Calculated properties

crystal  space group  functional  result
monazite-type BiPO4  P21/c  r2SCAN  shear modulus 49 GPa; Young's modulus 128 GPa
BaSn₃  P6₃/mmc  r2SCAN, for the best-conducting or the mean polarisation  energy of the lowest plasmon for the best-conducting or the mean polarisation 11.26 eV